First-principles data

compound & space group & case & functional & remark & result \\
\hline
reaction Ru(cyclo[C(CH(CH3)2)CHCHC(CH2)CHCH])* → Ru* + cyclo[C(CH(CH3)2)CHCHC(CH2)CHCH]* on Ru(0001) & - & - & r2SCAN+rVV10//rev-vdW-DF2 & this method puts whole depositions too far uphill & reaction energy at infinite separation of the adsorbed species -0.40 eV \\
free-standing (011) slab of polar orthorhombic (Pca21) ZrO2 with 8 cation layers & - & pristine surfaces, polar along [001], lateral lattice parameters relaxed, initial cell areas, faces identified by the initial polarization & r2SCAN+rVV10 & not checked against measurements; the film left that phase as it relaxed, and what it became depends on the search & average bond length of 3-fold coordinated O at the positive polar surface 2.14 Å; average Bader charge on O atoms bonded to 3 cations at the positively polarized surface -1.32 e \\
trimethylsilylated amorphous SiO2 (2.1 OSi(CH3)3 nm⁻², 2.1 OH nm⁻²) & - & etch step (*O)3Si(OH) + H2O(g) → (*O)2Si(OH)2 + *OH (H2O breaking the Si-O back bond), Si site with initial Si-O bond lengths of 1.60, 1.61, 1.62 and 1.65 Å, cleavage of the 1.65 Å bond, 1.45 nm² surface cell & transition-state theory on RPBE//r2SCAN+rVV10 & r2SCAN+rVV10 missed its lab check on barriers; a higher saddle may lie on the way; one patch of a glass that a learned potential made; one site of one small amorphous model & log base 10 of the number of barrier crossings per second per open site from the gas at 25 °C and 1 Torr -22.2; log base 10 of the number of barrier crossings per second per open site from the gas at 250 °C and 1 Torr -11.9; log base 10 of the number of barrier crossings per second per open site from the gas at 600 °C and 1 Torr -6.3 \\
SnCl2 on the hydroxylated (0001) face of alpha-phase Al2O3 bearing 15.3 bridging OH nm⁻² & - & non-dissociative adsorption, θ = 0.73 nm⁻² & ωB97M-V//r2SCAN+rVV10 & not checked against measurements & adsorption energy E_ads (negative = exothermic) -1.96 eV \\
HfAl2O5 (amorphous) & - & reaction Al-O + H2O → Al-OH + H-O of one molecule with one Al-O bond, at one 1.75 Å bond picked as typical, with the attacked Al bonded to 4 O, and the leaving O to 1 Al and 2 Hf at angles of 96° and 126° to the bond, with the molecule beside it, before it reacts & r2SCAN+rVV10 & a learned potential made the glass; other bonds change too & net Bader charge of the aluminum atom under attack 2.51 e; Bader effective charge of the departing O atom -1.39 e; net atomic charge of the molecule's O from Bader analysis -1.40 e; partial charge (Bader) on the transferred H 0.67 e \\
gas-phase dissociation IrCp(CO)⁺ → Ir(CO)⁺ + Cp & - & - & ωB97M-V//ωB97X-D3(BJ) & not checked against measurements & energy change on dissociation at 0 K 4.71 eV \\
one Rh interstitial in hydrogenated amorphous silicon carbide, a-SiC:H, at 42% H & - & ensemble mean over amorphous models, lowest-energy site in each & r2SCAN+rVV10 on r2SCAN geometries & not checked against measurements; the glass is a bond-switching model; charge or spin leaves the guest in some cells & trap level Et − Ev (+1/0) 0.91 eV; acceptor ionization energy (0/-1) 1.38 eV \\
Pt2Al3 & P-3m1, No. 164 & migration of a lattice Pt atom into a neighboring V_Pt site, jump vector (0.33, 0.67, -0.33) in fractional coordinates, jump length 2.98 Å & RPBE & not checked against measurements & energy barrier Eb 2.79 eV \\
the reaction N2H4* → NH2NH* + H* on Rh(211) precovered with 9.4 NH per nm² & - & 1.07 nm² cell & RPBE//rev-vdW-DF2 & the surface itself rearranges & barrier height from the adsorbed reactant to the transition state 1.20 eV; reverse activation energy relative to the separately adsorbed products 1.09 eV; ETS − E(gas-phase reactant) 1.17 eV; change in transition-state energy from the clean surface, with both energies relative to the gas 1.25 eV \\
bare Cu(100) surface & - & ordered monolayer of the sulfonic acid C18H38O3S (R-SO3H → RSO3* + ½ H2, R = octadecyl), packing density 5.26 molecules/nm², 2 per supercell & BEEF-vdW on rev-vdW-DF2 geometries & this kind of calculation missed its lab check; such changes were mostly too negative & work function shift ΔΦ on coating -0.42 eV \\
clean TiN(100) & - & reaction Mo(cht)(CO)3 → Mo(cht)(CO)2* + CO* (Mo(cht)(CO)3 = tricarbonyl(cycloheptatriene)molybdenum) at a full inhibitor layer of acetic acid (bound by AcOH → C2H3O2* + ½ H2; 5.6 per nm²), less one molecule per cell,, slab cell with a surface area of 1.78 nm² & optB88-vdW//r2SCAN+rVV10 & not checked against measurements & energy of the adsorbed products relative to the separated reactants -0.30 eV \\
an isolated pair of neutral He and Mn atoms & - & lowest electronic state found, spin-unrestricted & scalar-relativistic LDA & unlike r2SCAN's & excess of α over β electrons at an interatomic distance of 0.35 Å 3; excess of α over β electrons at an interatomic distance of 1.2 Å 3 \\